Simulation summary

gaseous Ni(OH)(dmamp), name: (1-dimethylamino-2-methyl-2-propoxo)(hydroxo)nickel by ωB97M-V without VV10//ωB97X-D3(BJ) (remark: not checked against measurements) => isotropic static electronic polarizability 17.2 Å^3
gaseous YH(tBu)2, name: bis(tert-butyl)hydridoyttrium by ωB97M-V without VV10//ωB97X-D3(BJ) (remark: not checked against measurements) => isotropic static electronic polarizability 22.8 Å^3
gaseous ZrCl3(hfac), name: trichloro(hexafluoroacetylacetonato)zirconium by ωB97M-V without VV10//ωB97X-D3(BJ) (remark: not checked against measurements) => isotropic static electronic polarizability 23.3 Å^3
gaseous SeMe(OSiMe3), name: methyl(trimethylsiloxo)selenium by ωB97M-V without VV10//ωB97X-D3(BJ) (remark: not checked against measurements) => isotropic static electronic polarizability 15.9 Å^3
gaseous LaCp2H, name: bis(cyclopentadienyl)hydridolanthanum by ωB97M-V without VV10//ωB97X-D3(BJ) (remark: not checked against measurements) => isotropic static electronic polarizability 22.9 Å^3
gaseous YCl2(NEt2), name: dichloro(diethylamido)yttrium by ωB97M-V without VV10//ωB97X-D3(BJ) (remark: not checked against measurements) => isotropic static electronic polarizability 18.5 Å^3
gaseous Ti(CF3)4, name: tetrakis(trifluoromethyl)titanium by ωB97M-V without VV10//ωB97X-D3(BJ) (remark: not checked against measurements) => isotropic static electronic polarizability 16.0 Å^3
gaseous YCl3(thf), name: trichloro(tetrahydrofuran)yttrium by ωB97M-V without VV10//ωB97X-D3(BJ) (remark: not checked against measurements) => isotropic static electronic polarizability 19.2 Å^3
gaseous Cr(C6H6), name: (benzene)chromium by ωB97M-V without VV10//ωB97X-D3(BJ) (remark: not checked against measurements) => isotropic static electronic polarizability 21.4 Å^3
gaseous Nb(tBu)F4, name: (tert-butyl)tetrafluoroniobium by ωB97M-V without VV10//ωB97X-D3(BJ) (remark: not checked against measurements) => isotropic static electronic polarizability 13.9 Å^3